DFT results

AlMe3 adsorbed on β-Si3N4(0001) with 6.0 Si-H and 6.0 NH per nm², coverage 0.67 per nm², intact by RPA+rSE@PBEsol//r2SCAN+rVV10 (remark: not checked against measurements; counts from the monomer, though the vapour can be largely dimers) → adsorbate binding energy E_b (more negative = stronger binding) -0.99 eV
AlHMe2 adsorbed on hydroxylated monoclinic HfO2(-111), with 2.3 terminal OH and 2.3 bridging OH per nm², coverage 0.76 per nm², intact by r2SCAN+rVV10 (remark: not checked against measurements; counts from the monomer, though the vapour can be largely dimers; a bond of the surface opens) → adsorbate binding energy E_b (more negative = stronger binding) -2.74 eV
SiCl2* on Si-terminated CoSi2(111) by optB88-vdW//rev-vdW-DF2 (remark: the same calculation in rev-vdW-DF2 missed its lab check) → adsorption energy ΔE_ads (exothermic negative) -2.19 eV, ΔE_f (vs. HCl(g), SiH4(g), H2(g)) -2.44 eV
H2S/α-cristobalite SiO2(101), surface groups: 2.4 OSiMe3 nm⁻² + 2.4 OH nm⁻², coverage 0.61 per nm², intact by RPBE-D3//r2SCAN+rVV10 (remark: not checked against measurements; one of several forms of this termination) → adsorbate binding energy E_b (more negative = stronger binding) -0.43 eV
HNMe2 adsorbed on bare Ru(0001), coverage 0.99 per nm², intact by RPA@PBEsol//r2SCAN+rVV10 (remark: this method missed its lab check) → adsorbate binding energy E_b (more negative = stronger binding) -1.30 eV
AlCl3 adsorbed on Si(111), with one Cl on each top Si atom, coverage 0.87 per nm², intact by HSE06-D3//r2SCAN+rVV10 (remark: not checked against measurements; counts from the monomer, though the vapour can be largely dimers) → adsorbate binding energy E_b (more negative = stronger binding) -0.43 eV
CF4 adsorbed on hydroxylated α-Al2O3(0001), with 15.3 bridging OH per nm², coverage 0.73 per nm², intact by ωB97M-V//r2SCAN+rVV10 (remark: not checked against measurements) → adsorbate binding energy E_b (more negative = stronger binding) -0.27 eV
H2O–TiSi2(131) adsorption system (Strukturbericht C54 substrate, Si/Ti termination, Miller indices in the a < b < c setting) by optB88-vdW//rev-vdW-DF2 (remark: the same calculation in rev-vdW-DF2 missed its lab check) → adsorption energy ΔE_ads (exothermic negative) -1.13 eV
cyclic adsorbate cyclo[CH2CH2CH2CH2CH2CH2] on a Rh(111) slab by r2SCAN+rVV10//rev-vdW-DF2 (remark: the same calculation in rev-vdW-DF2 missed its lab check; the slab's lower magnetic state isn't used) → adsorption energy ΔE_ads (exothermic negative) -0.93 eV, formation energy referenced to gas-phase CH4 and H2 3.41 eV
AlCl3 on the clean diamond(100)-(2×1) surface with symmetric dimers, coverage 0.99 per nm², intact by RPBE-D3//r2SCAN+rVV10 (remark: the same calculation in r2SCAN+rVV10 missed its lab check; partly dissociated, with a bond stretched by over 18%; counts from the monomer, though the vapour can be largely dimers) → adsorbate binding energy E_b (more negative = stronger binding) -1.99 eV
Cl adsorbed on the Si-terminated (112) surface of tetragonal MoSi2 with 14.5 preadsorbed O atoms per nm², 1.24 nm² cell by rev-vdW-DF2 (remark: this method missed its lab check on clean surfaces; the surface itself rearranges; the layer rearranges into a higher form than its reference, and a lower one may exist; the layer has a lower arrangement that the search missed; may include a further rebuilding of the surface) → adsorption energy ΔE_ads (exothermic negative) -3.34 eV, ΔΔE_ads vs. clean surface (positive = weaker binding) 0.44 eV
MoO2F2 adsorbed on Mo(110) precovered with 10.7 H per nm², 1.12 nm² cell by rev-vdW-DF2 (remark: this method missed its lab check on clean surfaces) → adsorption energy ΔE_ads (exothermic negative) -3.57 eV
NMe3 adsorbed on Co(0001), with a full layer of H in fcc hollows, coverage 1.19 per nm², intact by rev-vdW-DF2 (remark: not checked against measurements; at best metastable, as a reacted form is lower in r2SCAN+rVV10) → adsorbate binding energy E_b (more negative = stronger binding) -0.52 eV
NH3 adsorbed on GaAs(110), with one OH on each top Ga and one H on each top As, coverage 0.74 per nm², intact by RPBE-D3//r2SCAN+rVV10 (remark: not checked against measurements; the surface is metastable, as it has a lower form; at best metastable, as a reacted form is lower in r2SCAN+rVV10; a bond of the surface opens) → adsorbate binding energy E_b (more negative = stronger binding) -0.60 eV
C2H2 adsorbed on Ir(111) already carrying 15.5 Zn adatoms per square nanometre, 1.03 nm² cell by optB88-vdW//rev-vdW-DF2 (remark: the same calculation in rev-vdW-DF2 missed its lab check on clean surfaces) → adsorption energy ΔE_ads (exothermic negative) -0.72 eV, ΔΔE_ads vs. clean surface (positive = weaker binding) 2.17 eV
EtCOOH adsorbed on bare monoclinic WO3(001), coverage 0.92 per nm², intact by r2SCAN+rVV10 → adsorbate binding energy E_b (more negative = stronger binding) -1.52 eV